Computed values

With CCSD(T)//ωB97X-D3(BJ), we obtain for the gas-phase dissociative ionization e⁻ + Ru(MeCp)H → RuH + MeCp⁺ + 2 e⁻ (remark: not checked against measurements; some of this molecule's thresholds have a large triples correction; a ground state's spin is unsure) a thermochemical threshold energy at 0 K of 12.19 eV. Calculations on the elementary step Rh(acac)3* → Rh(acac)2* + acac* on Rh(111) with 1.3 acac nm⁻² preadsorbed (1.57 nm² cell, acac: acetylacetonate) with rev-vdW-DF2 (remark: this method missed its lab check on clean surfaces' barriers; DFT didn't follow the whole path; the clean surface's value is doubtful; further bonds break past the saddle) yield an energy of the transition state less that on the clean surface, both relative to the gas of 1.69 eV. Calculations on gaseous AuMe(PF3) (name: methyl(trifluorophosphine)gold) with binary-encounter-Bethe (BEB) theory on G0W0 levels//ωB97X-D3(BJ) (remark: not checked against measurements) yield an electron-impact ionization rate coefficient (Maxwellian electrons, kT = 2 eV) of 3.5e-16 m³/s, an electron-impact ionization rate coefficient (Maxwellian electrons, kT = 3 eV) of 2.9e-15 m³/s, an electron-impact ionization rate coefficient (Maxwellian electrons, kT = 5 eV) of 1.9e-14 m³/s and an electron-impact ionization rate coefficient (Maxwellian electrons, kT = 10 eV) of 9.9e-14 m³/s. With r2SCAN, we obtain for an In atom (neighbours O at 2.06, 2.17, 2.19, 2.26, 2.28 and 2.34 Å; nearest metal Zn at 3.19 Å; 4.65 Å from the defect) at an O vacancy with one H 3.3 Å away (charge 0; as H on metal; the missing O was bonded to 1 Ga and 3 Zn; the metals nearest to the vacant site are Ga at 1.7 Å, In at 1.9 Å, Zn at 2.2 Å, Ga at 3.3 Å and In at 3.8 Å) in a-In–Ga–Zn–O with cation ratio In:Ga:Zn = 3:2:1 (remark: a learned potential made the glass; this form is never the stable one in HSE06) a net s spin on the atom (in its PAW sphere) of 0.002 electrons, a net p spin on the atom (in its PAW sphere) of 0.002 electrons and a net d spin on the atom (in its PAW sphere) of 0.001 electrons. Calculations on (CH3)2NNH2* → CH3N(CH2)NH2* + H* on Ru(0001) already carrying 4.9 × 10¹⁴ C2H5/cm² (cell cross-section 1.02 nm^2) with rev-vdW-DF2 (remark: this method missed its lab check on clean surfaces' barriers; the layer has a lower arrangement that the search missed; the search may have missed a lower arrangement of the layer) yield an activation barrier from the adsorbed reactant of 0.80 eV and an energy of the transition state less that on the clean surface, both relative to the gas of 1.16 eV. Calculations on CH4 adsorbed on Si-terminated NbSi2(10-12) with 15.6 × 10¹⁴ atoms/cm² of predeposited Si (cell cross-section 1.53 nm^2) with optB88-vdW//rev-vdW-DF2 (remark: the same calculation in rev-vdW-DF2 missed its lab check on clean surfaces; an adsorbed state may be short-lived; the layer has a lower arrangement that the search missed; the layer is metastable) yield an adsorption energy (negative if bound) of -0.28 eV and a change in adsorption energy from the clean surface (positive if weaker) of -0.10 eV. Calculations on a W_Zn center in MgZn3Se4 (magnesium zinc selenide) (P-43m) (ordered alloy) with HSE06 yield an emission width at 300 K (electron capture at charge +2) of 0.35 eV. Calculations on the Zn_Si-Al_Si associate in diamond cubic silicon (net spin moment: 1 μB for charge 0, 0 μB for charge -1) with DD-r2SCAN (remark: depends on the cell's size; such values missed their lab check) yield a relaxation energy (charge 0, from the geometry of charge -1) of 0.02 eV, a Huang Rhys factor (charge 0, from the geometry of charge -1) of 1.2, an effective phonon energy (charge 0, along the 0/-1 configuration coordinate) of 21 meV, a relaxation energy (charge -1, from the geometry of charge 0) of 0.04 eV, a Huang Rhys factor (charge -1, from the geometry of charge 0) of 1.6 and an effective phonon energy (charge -1, along the 0/-1 configuration coordinate) of 27 meV. Calculations on the reaction CHOH* → HCO* + H* on Al/Ru-terminated RuAl(110) with RPBE//rev-vdW-DF2 (remark: not checked against measurements) yield a reaction energy (each species adsorbed separately) of -0.80 eV. Calculations on the reaction Ge2H6(g) → GeH3* + GeH3* (dissociative adsorption; GeH3 goes to the Ge atom and GeH3 to the Ga atom) at the two atoms of one dimer (bare Ge and bare Ga) on otherwise H-passivated Ge(001)-2×1 surface (periodic surface cell, 2.56 nm²) with rev-vdW-DF2//r2SCAN+rVV10 (remark: r2SCAN+rVV10 missed its lab check on barriers) yield an activation barrier (from the adsorbed state) of 0.73 eV, a transition-state energy (relative to the separated reactants) of 0.27 eV, a reverse barrier of 1.48 eV and an overall barrier (largest rise from any state to a later one) of 0.73 eV. With HSE06 on r2SCAN geometries, we obtain for an O atom (bonded to 3 Ga; 3.29 Å from the defect) at an O vacancy (charge +2; the missing O was bonded to 3 Ga; nearest metals Ga at 2.0 Å, Ga at 2.2 Å, Ga at 2.6 Å, Ga at 3.1 Å and Ga at 3.4 Å) in glassy Ga2O3 (remark: such values missed their lab check; a learned potential made the glass) a quadrupole coupling C_Q of ¹⁷O of 5.14 MHz. With one-shot HSE06 on r2SCAN+rVV10 orbitals and geometries, we obtain for an unsupported (210) nanosheet comprising 8 cationic layers of antipolar Pbca-ZrO2 (Miller indices referred to a 10.1 × 5.3 × 5.1 Å cell, 6 H2O adsorbed per 74 Å² surface cell on each side) (remark: not checked against measurements; sensitive to the arrangement of H) a change in ionisation energy from the bare film (from the bulk band edge, mean of both faces) of 0.16 eV. With r2SCAN+rVV10, we obtain for a free-standing (110) film of 4 cation layers cut from rutile (P42/mnm) SnO2 (2×1 cell, with 1 × (O replaced by 2 F) on each face per 43 Å² cell) (remark: not checked against measurements) a mean bond length of F bound to 1 cation (at the surface) of 1.91 Å, a mean Bader charge of F bound to 1 cation (at the surface) of -0.71 e, a mean bond length of F bound to 2 cations (at the surface) of 2.10 Å, a mean Bader charge of F bound to 2 cations (at the surface) of -0.74 e, a mean bond length of O bound to 2 cations (at the surface) of 1.97 Å and a mean Bader charge of O bound to 2 cations (at the surface) of -1.17 e. Calculations on the etch reaction MgO(s) + 2 HCl(g) + CH3CN(g) → MgCl2(CH3CN)(g) + H2O(g) of bulk MgO crystal (Fm-3m) with RPBE//r2SCAN+rVV10 (remark: only r2SCAN+rVV10 has a lab check's verdict) yield an overall reaction energy per atom removed of -0.29 eV. Calculations on a Va_As center in cubic aluminum arsenide (net spin moment: 0 μB for charge +3, 1 μB for charge +2) with HSE06 (remark: one charge is never the lowest (negative U)) yield a transition level above valence band (+3/+2) of 0.46 eV and a transition level below conduction band (+3/+2) of 1.62 eV. Calculations on gaseous CoCp(PMe3)⁺ (quartet, cation of: (cyclopentadienyl)(trimethylphosphine)cobalt) with PBE0-D3(BJ)//ωB97X-D3(BJ) (remark: the doublet is spin-contaminated, so the true gap may differ much) yield an electronic energy of the doublet relative to the quartet of 0.52 eV.